DFT results

With rev-vdW-DF2, we obtain for MoBr4 on I/Mo(110) at an I precoverage of 5.3 atoms/nm² (surface cell area 1.12 nm²) (remark: this method missed its lab check on clean surfaces; the layer rearranges into a higher form than its reference, and a lower one may exist; an adsorbed state may be short-lived; it may split as it lands) a change in adsorption energy from the clean surface (positive if weaker) of 3.18 eV.
With HSE06 on r2SCAN geometries, we obtain for a Ga atom (bonded to 4 O at 1.81 to 1.86 Å) in low-density amorphous InGaZnO4 (5.53 g/cm³) (defect-free, melt-quenched sample 6) (remark: such values missed their lab check; a learned potential made the glass) a quadrupole coupling C_Q of ⁷¹Ga of 7.8 MHz.
With PBEsol, we obtain for ZnO (wurtzite), Be content 25% of cation sites ((0001) film, -3% epitaxial strain, one Zn36Be12O48 SQS supercell, single-domain state) (remark: not checked against measurements; functionals disagree widely) a piezoelectric constant e33 of 0.24 C/m².
With ωB97M-V//PBE0-D3(BJ), we obtain for the gas-phase reaction HfCp2Cl2 + HF → HfCpFCl2 + CpH (remark: not checked against measurements) a reaction enthalpy at 298 K of -29.8 kJ/mol, a Gibbs energy of reaction at 298 K and 1 bar of -46 kJ/mol, a Gibbs energy of reaction at 500 K and 1 bar of -56 kJ/mol and a Gibbs energy of reaction at 700 K and 1 bar of -66 kJ/mol.
Calculations on the band of the antisymmetric Al-N stretch of NH bonded to three Al (mixed with the skeletal bend at NH bonded to three Al; skeletal bend at Al bonded to three N and O; 9 modes per cell) on AlN(10-10) slab with a single H adsorbed on every top-layer N and a single OH on every top-layer Al (cell area 0.9 nm²) with PBEsol yield a harmonic wavenumber (intensity-weighted mean) of 637 cm-1.
Calculations on the second transition state in the aqueous oxidation of the Si-H bond of Si(SiH3)(OH)2-H (a cluster model of silicon) by HO2⁻ (3 further explicit waters, etchant at 1 mol/L, multistep oxidation; at this point: H-O forms, Si-H breaks, O-O breaks and H transfer) with B3LYP-D4/C-PCM yield a Si-H distance (bond to the leaving group) of 1.617 Å and a magnitude of the imaginary frequency of 626 cm-1.
Calculations on Hf adatom on a free-standing 1H-MoS2 monolayer with a nearest-neighbour S divacancy in the top layer with RPBE on r2SCAN+rVV10 geometries (remark: the same calculation in r2SCAN+rVV10 missed its lab check) yield a binding energy (at its deepest site, against the free atom, positive if bound) of 5.92 eV, an energy relative to the free atom (at the transition state for passing through) of -1.80 eV, an energy relative to an adatom on the pristine sheet (at its deepest site) of -3.99 eV and an energy relative to an adatom on the pristine sheet (at the transition state for passing through) of 0.13 eV.
Calculations on gaseous CdS (name: cadmium monosulfide) with r2SCAN-D4//ωB97X-D3(BJ) (remark: not checked against measurements) yield a vertical ionization energy of 8.25 eV, an adiabatic ionization energy of 8.19 eV, a vertical electron affinity of 2.42 eV, an adiabatic electron affinity of 2.47 eV and an anion vertical detachment energy of 2.51 eV.